Simulation summary

HSE06 gives a germanium-on-gallium substitution adjacent to a cadmium-on-gallium substitution (Ge_Ga–Cd_Ga) in wurtzite gallium mononitride [#186] (charge +1, spin 1/2, about C1 symmetry, nucleus: N with 3 Ga at 1.90 to 1.93 Å and 1 Cd at 2.13 Å, 3.54 Å from the atom with the most spin) a principal component of A(¹⁴N) with the smallest absolute value of -1.43 MHz, a ¹⁴N A-tensor eigenvalue of intermediate magnitude of -1.46 MHz, an A(¹⁴N) principal value (largest in magnitude) of 9.95 MHz and a core contribution to A_iso(¹⁴N) of -3.82 MHz.
HSE06 gives an oxygen-on-nitrogen antisite adjacent to a nitrogen-on-oxygen antisite (O_N–N_O) in sinoite (disilicon dinitride oxide) (charge +1, spin 1/2, about C1 symmetry, nucleus: N with 3 Si at 1.69 to 1.74 Å, 2.78 Å from the atom with the most spin) a principal component of A(¹⁴N) with the smallest absolute value of -0.60 MHz, a ¹⁴N A-tensor eigenvalue of intermediate magnitude of -0.72 MHz, an A(¹⁴N) principal value (largest in magnitude) of 5.02 MHz and a core contribution to A_iso(¹⁴N) of -1.72 MHz.
HSE06 gives a nitrogen-on-boron antisite adjacent to an aluminum-on-boron substitution (N_B–Al_B) in h-boron nitride (at the measured lattice, charge -1, spin 1/2, about C1 symmetry, nucleus: N with 3 B at 1.43 to 1.48 Å, 1.48 Å from the atom with the most spin, the lower in isotropic coupling's size of 2 such) (remark: this charge is never the stable one; a lower, rearranged state exists) a principal component of A(¹⁴N) with the smallest absolute value of 7.56 MHz, a ¹⁴N A-tensor eigenvalue of intermediate magnitude of 7.84 MHz, an A(¹⁴N) principal value (largest in magnitude) of 14.2 MHz and a core contribution to A_iso(¹⁴N) of -1.67 MHz.
HSE06 gives a technetium-on-aluminum substitution (Tc_Al) in wurtzite aluminium nitride (charge +2, spin 1, about C3v symmetry, nucleus: N with 1 Tc at 1.94 Å and 3 Al at 1.96 Å, 1.94 Å from the atom with the most spin) a principal component of A(¹⁴N) with the smallest absolute value of 0.92 MHz, a ¹⁴N A-tensor eigenvalue of intermediate magnitude of 0.92 MHz, an A(¹⁴N) principal value (largest in magnitude) of -4.69 MHz and a core contribution to A_iso(¹⁴N) of -2.29 MHz.
HSE06 predicts that a magnesium-on-silicon substitution adjacent to a carbon-on-silicon substitution (Mg_Si–C_Si) in β-trisilicon tetranitride [#176] (charge -1, spin 1/2, about C1 symmetry, nucleus: N with 2 Si at 1.70 Å, with the most spin) has a principal component of A(¹⁴N) with the smallest absolute value of -3.29 MHz, a ¹⁴N A-tensor eigenvalue of intermediate magnitude of -3.93 MHz, an A(¹⁴N) principal value (largest in magnitude) of 92.2 MHz and a core contribution to A_iso(¹⁴N) of -31.6 MHz.
HSE06 gives nitrogen at an interstitial site adjacent to a zirconium-on-hafnium substitution (N_i–Zr_Hf) in m-hafnium(IV) oxide (charge 0, spin 1/2, about C1 symmetry, nucleus: N with 1 O at 1.38 Å, 2 Hf at 2.18 to 2.21 Å and 1 Zr at 2.73 Å, part of the defect and with the most spin) (remark: this charge is never the stable one) a principal component of A(¹⁴N) with the smallest absolute value of -12.0 MHz, a ¹⁴N A-tensor eigenvalue of intermediate magnitude of -14.8 MHz, an A(¹⁴N) principal value (largest in magnitude) of 98.8 MHz and a core contribution to A_iso(¹⁴N) of -37.4 MHz.
HSE06 predicts that Bi on Si's site next to interstitial N in diamond cubic Si [Fd-3m] (charge +1, spin 1/2, about Cs symmetry, nucleus: N with 3 Si at 1.73 to 1.76 Å, part of the defect, 1.73 Å from the atom with the most spin) (remark: sensitive to the k-mesh; rough, as it's sensitive to the k-mesh) has a principal component of A(¹⁴N) with the smallest absolute value of 8.00 MHz, a ¹⁴N A-tensor eigenvalue of intermediate magnitude of 8.17 MHz, an A(¹⁴N) principal value (largest in magnitude) of 12.5 MHz and a core contribution to A_iso(¹⁴N) of -0.98 MHz.
HSE06 gives N on O's site next to Si on Hf's site in HfSiO4 [I41/amd] (charge -2, spin 1/2, about C1 symmetry, nucleus: N with 2 Si at 1.65 to 1.68 Å and 1 Hf at 2.15 Å, part of the defect, 1.68 Å from the atom with the most spin) a principal component of A(¹⁴N) with the smallest absolute value of 20.1 MHz, a ¹⁴N A-tensor eigenvalue of intermediate magnitude of 20.4 MHz, an A(¹⁴N) principal value (largest in magnitude) of 30.9 MHz and a core contribution to A_iso(¹⁴N) of -2.96 MHz.
HSE06 predicts that a nitrogen-on-oxygen substitution adjacent to a lithium-on-magnesium substitution (N_O–Li_Mg) in rock salt magnesium monoxide (charge 0, spin 1, about C2v symmetry, nucleus: N with 5 Mg at 2.19 to 2.25 Å and 1 Li at 2.28 Å, part of the defect and with the most spin) has a principal component of A(¹⁴N) with the smallest absolute value of -27.7 MHz, a ¹⁴N A-tensor eigenvalue of intermediate magnitude of 29.6 MHz, an A(¹⁴N) principal value (largest in magnitude) of 31.2 MHz and a core contribution to A_iso(¹⁴N) of -38.0 MHz.